Calculated properties

B4PAs2Sb (Pmm2), +1% biaxial strain in the (100) plane by GGA-PBEsol => computed direct gap Eg,dir 0.577 eV
IrAuIn2 (Fm-3m) by HSE (remark: doubtful: it includes the strain energy of another functional's geometry) => ΔEf -0.06 eV per atom
Sc2HfO5 (C2/c) by AM05 (remark: doubtful) => me* 1.70 m_0
Ta2CuAs4 (P-4m2) by LAK => computed band-gap energy 0.00 eV
Ge2Sn4Se5Te (P3m1), -1.5% biaxial strain in the (11-20) plane by N12 => wavenumber of the lowest-lying optical phonon at the Brillouin zone centre (negative if imaginary) 27.65 cm-1
BaCaAg2Te2F2 (P4mm) by AM05 => harmonic mean of the directional hole effective masses 0.425 m_0
AlN (R3m) by HSE => computed band-gap energy 5.12 eV; vs lab value: AlN (2H, P63mc): band gap = 6.2 eV (direct)
SrZrCu2Zn2 (P-3m1) by r²SCAN => atomic volume 19.8 Å³ per atom
SnCdHgZnS4 (Pm) by BEEF-vdW (remark: doubtful) => harmonic mean of the directional hole effective masses 0.973 m_0
InGa2Al3As6 (P3m1) by HSE (remark: doubtful: the cell isn't fully relaxed) => ΔEf -0.52 eV per atom
MgVN2 (R-3m) by HSE => ΔEf -0.98 eV per atom
LiScNiSi (F-43m) by BLYP => atomic volume 13.7 Å³ per atom
ScPdSi (P63/mmc) by GGA-PBEsol (remark: doubtful) => N(E) within ~0.2 eV of EF 0.534 states/eV per atom
chalcopyrite zinc germanium diarsenide by GGA-PBEsol => ΔEf -0.12 eV per atom; vs lab value: formation enthalpy = -73.2 kJ/mol
SrPbNb2O8 (C2/m) by HSE => ΔEf -2.30 eV per atom
InSbSe3 (P21/m) by HSE06+D3(BJ) (remark: doubtful: the gap is so narrow that the bands may be inverted) => me* 0.18 m_0
MgTiRhAl (F-43m) by LAK => atomic volume 15.5 Å³ per atom
In2GaAl2N5 (I-4m2) by GGA-PBEsol => C13 139.9 GPa, C33 224.1 GPa, C44 113.8 GPa, Poisson's ratio (Hill) 0.293, empirical-model Hv 12.29 GPa, longitudinal wave velocity of the polycrystalline aggregate 7.029 km s⁻¹
BaSnSSe (Pmm2) by PET-MAD-S 1.6 (machine-learned potential) (remark: without LO-TO splitting) => highest optical phonon frequency at Γ 214 cm-1
Hf4Nb4Ni3Pd (I4mm) by WC (remark: doubtful: it includes the strain energy of another functional's geometry) => ΔEf -0.25 eV per atom
AuGeSb (P213) by HSE (remark: doubtful) => N(E) within ~0.4 eV of EF 0.286 states/eV per atom
SrCuSeF (P4/nmm), -1% uniaxial strain along [110] by HISS (remark: without LO-TO splitting) => highest optical phonon frequency at Γ 311 cm-1
ZrNbZn6 (P4/mmm) by optB86b-vdW => N(E) within ~0.2 eV of EF 0.529 states/eV per atom
ZrCuSn (P63mc), +1% biaxial strain in the (0001) plane by r²SCAN => cell length a 4.499 angstrom, length of lattice vector c 6.502 angstrom, theoretical density 7.970 g/cc, average nearest-neighbor distance 2.714 angstrom, minimum first-shell coordination distance d_min of Cu 2.638 angstrom, largest Cu–ligand distance in the first coordination shell 2.865 angstrom
V2AlZn2 (P1) by WC (remark: doubtful: it includes the strain energy of another functional's geometry) => ΔE_mix vs. C2/m V2Al3 and C2/m V2Zn3 22.61 meV/atom
As2Se3 (C2/m) by r2SCAN+D3(BJ) (remark: without LO-TO splitting) => highest optical phonon frequency at Γ 252 cm-1
TiNb2Si6 (C222) by HSE => computed band-gap energy 0.00 eV
CaSiAs2 (I-42d) by PET-OMAD-S (machine-learned potential) (remark: without LO-TO splitting) => highest optical phonon frequency at Γ 412 cm-1
KLi2Cu3P2 (R-3m) by WC (remark: doubtful: it includes the strain energy of another functional's geometry) => ΔEf -0.35 eV per atom
rocksalt burnt lime (Fm-3m), -2% biaxial strain in the (111) plane by HSE => computed band-gap energy 5.20 eV; vs lab value: unstrained CaO (Fm-3m): band gap = 7.0 eV
barium fluosilicate (R-3m) by r²SCAN (remark: without LO-TO splitting) => highest optical phonon frequency at Γ 716 cm-1
Mg3Zn2Se2Te3 (Imm2) by r²SCAN => theoretical density 4.284 g/cc, average nearest-neighbor distance 2.634 angstrom, cell length a 4.321 angstrom, b 4.340 angstrom, mean distance between the magnesium site and the 4 closest atoms 2.736 angstrom